Calculated properties

Q: What does LDA give for substitutional Li on the Pt site in Pt<sub>2</sub>B in P6<sub>3</sub>/mmc (25% Li)?
A: The D(E) averaged from about 0.4 eV below to about 0.4 eV above E<sub>F</sub> is 0.422 states/eV per atom.

Q: What does r2SCAN give for substitutional Li on the Nb site in Nb<sub>3</sub>S<sub>4</sub> in P6<sub>3</sub>/m (1 in 12)?
A: The D(E) averaged from about 0.4 eV below to about 0.4 eV above E<sub>F</sub> is 0.373 states/eV per atom.

Task: estimate the HSE06 result for substitutional C on the N site (next to 1 Nb, 1 Ta and 4 Ti) in NbTaTi<sub>2</sub>N<sub>4</sub> in I4/mmm (1 in 20).
Answer: D(E) averaged from about 0.4 eV below to about 0.4 eV above E<sub>F</sub> 0.315 states/eV per atom

Task: estimate the vdW-DF2 result for Fe substituting for Co in SrCo2Ga9 in P6/mmm (1 in 4).
Answer: D(E) averaged from about 0.4 eV below to about 0.4 eV above E<sub>F</sub> 0.411 states/eV per atom

Q: What does r2SCAN give for a neutral N vacancy (next to 4 Sc and 2 Ti) in Sc3TiN4 in Cmmm (32-atom cell)?
A: The D(E) averaged from about 0.4 eV below to about 0.4 eV above E<sub>F</sub> is 0.225 states/eV per atom.

Task: estimate the PBEsol result for a neutral vacant C site in CrTiC<sub>2</sub> in P6<sub>3</sub>/mmc (32-atom cell).
Answer: D(E) averaged from about 0.4 eV below to about 0.4 eV above E<sub>F</sub> 0.372 states/eV per atom

Task: estimate the vdW-DF2 result for Pd<sub>5</sub>LaP in P4/mmm.
Answer: D(E) averaged from about 0.4 eV below to about 0.4 eV above E<sub>F</sub> 0.409 states/eV per atom

Task: estimate the HSE06 result for CoNa₂S₂ in #72.
Answer: D(E) averaged from about 0.4 eV below to about 0.4 eV above E<sub>F</sub> 0.000 states/eV per atom and largest atomic spin magnetic moment 2.454 Bohr magnetons

Q: What does HSE12s give for substitutional Ti on the Sc site (8-fold site) in NiSc<sub>3</sub>C<sub>4</sub> in Immm (1 in 12)?
A: The D(E) averaged from about 0.4 eV below to about 0.4 eV above E<sub>F</sub> is 0.186 states/eV per atom.

Q: What does PBEsol give for a neutral vacant Au site (site 4 of 5) in Zn<sub>3</sub>AgAu<sub>12</sub> in P4/mmm (32-atom cell)?
A: The D(E) averaged from about 0.4 eV below to about 0.4 eV above E<sub>F</sub> is 0.297 states/eV per atom.

Q: What does HSE06 give for substitutional O on the N site (next to 3 Nb and 3 Ti) in Nb<sub>2</sub>Ti<sub>2</sub>CN<sub>3</sub> in C2/m (16.7% O)?
A: The D(E) averaged from about 0.4 eV below to about 0.4 eV above E<sub>F</sub> is 0.245 states/eV per atom.

Q: What does vdW-DF-cx give for Ga<sub>3</sub>In in P4mm?
A: The D(E) averaged from about 0.4 eV below to about 0.4 eV above E<sub>F</sub> is 0.378 states/eV per atom.